Computed values

Task: estimate the r2SCAN on r2SCAN+rVV10 geometries result for a freestanding Hf0.5Zr0.5O2 membrane with (101) faces and 6 cation layers, derived from the tetragonal P42/nmc polymorph (indexed on a 3.6 × 3.6 × 5.2 Å cell, Hf and Zr in alternate planes, with 2 H2O taken up on each face, doped with 2 Gd for Hf and 1 O vacancy per 45 Å² cell, dopants in the second cation layer at the face with the higher vacuum level before doping) (remark: the same calculation in r2SCAN+rVV10 missed its lab check; includes a lasting rearrangement of the host; includes a move of the O vacancy to the surface).
Answer: segregation energy relative to the film center (negative if favorable) -0.147 eV per Gd

Q: What does r2SCAN+rVV10 give for a substrate-free HfO2 film with a thickness of 6 cation layers, cut parallel to the (010) plane of the polar Pca21 crystal (polar axis c, 2×1 cell, bare, doped with 2 Gd for Hf and 1 O vacancy per 53 Å² cell, dopants in the second cation layer at the face with the higher vacuum level before doping) (remark: this method missed its lab check; includes the doped film's leaving its phase with the dopants in the middle)?
A: The segregation energy relative to the film center (negative if favorable) is 0.116 eV per Gd.